DFT results

amorphous In-Zn oxide (In:Zn = 1:2), O atom (bonded to 1 In and 3 Zn; 3.43 Å from the defect) at an O vacancy with one H 2.4 Å away (charge -1; as H on metal; the missing O was bonded to 2 In and 2 Zn; the metals nearest to the vacant site are In at 1.8 Å, Zn at 2.2 Å, In at 2.4 Å, Zn at 2.4 Å and Zn at 3.5 Å) | r2SCAN (remark: such values missed their lab check; a learned potential made the glass; it may ionize in a larger cell; metals trap two of the electrons, and in HSE06 such forms are almost never as stable as charge +1) | ¹⁷O NMR quadrupolar coupling parameter C_Q 1.88 MHz | quadrupolar asymmetry 0.75
amorphous InGaZnO4 (cooled at 270 K/ps), O atom (bonded to 1 In, 1 Ga and 1 Zn; 3.22 Å from the defect) at an O vacancy with one H 2.1 Å away (charge -1; as H on metal; the missing O was bonded to 1 Ga and 3 Zn; the metals nearest to the vacant site are Ga at 1.7 Å, Zn at 1.8 Å, Zn at 2.0 Å, Zn at 2.6 Å and Zn at 2.7 Å) | r2SCAN (remark: such values missed their lab check; a learned potential made the glass; it may ionize in a larger cell; metals trap two of the electrons, and in HSE06 such forms are almost never as stable as charge +1; includes a lasting rearrangement of the glass) | ¹⁷O NMR quadrupolar coupling parameter C_Q 4.20 MHz | quadrupolar asymmetry 0.76